When the first transition state in the aqueous cleavage of the Si-Cl bond of SiCl2(OH)-Cl by acid hydrolysis with H3O⁺ (3 further explicit waters, etchant at 1 mol/L, associative path; at this point: Si-O forms) is calculated with ωB97M-V/SMD//B3LYP-D4, the Wiberg bond index of the Si–Cl bond to the leaving group is 0.77, the IAO atomic charge at the Si centre is 1.39 e, the IAO-derived partial atomic charge on the Cl being displaced is -0.40 e and the Wiberg index for the partially formed Si-O bond is 0.22.

When the intermediate in the aqueous cleavage of the Si-Cl bond of Si(SiH3)3-Cl (a cluster model of silicon after a halogen's etch) by HF (3 further explicit waters, etchant at 1 mol/L, associative path; at this point: adduct) is calculated with ωB97M-V/SMD//B3LYP-D4, the Wiberg bond index of the Si–Cl bond to the leaving group is 0.30, the IAO atomic charge at the Si centre is 0.43 e, the IAO-derived partial atomic charge on the Cl being displaced is -0.68 e and the Si-F WBO (newly formed bond) is 0.42.

When the transition state in the aqueous cleavage of the Si-Cl bond of SiH(SiH3)2-Cl (a cluster model of silicon after a halogen's etch) by acid hydrolysis with H3O⁺ (3 further explicit waters, etchant at 1 mol/L, direct path with no adduct; at this point: Si-O forms and Si-Cl breaks) is calculated with ωB97M-V/SMD//B3LYP-D4, the Wiberg bond index of the Si–Cl bond to the leaving group is 0.18, the IAO atomic charge at the Si centre is 0.52 e, the IAO-derived partial atomic charge on the Cl being displaced is -0.69 e and the Wiberg index for the partially formed Si-O bond is 0.45.

When the first transition state in the aqueous cleavage of the Si-Cl bond of SiCl2(OH)-Cl by HF (3 further explicit waters, etchant at 1 mol/L, associative path; at this point: Si-F forms and 2 H transfers) is calculated with ωB97M-V/SMD//B3LYP-D4, the Wiberg bond index of the Si–Cl bond to the leaving group is 0.84, the IAO atomic charge at the Si centre is 1.41 e, the IAO-derived partial atomic charge on the Cl being displaced is -0.35 e and the Wiberg index for the partially formed Si-F bond is 0.18.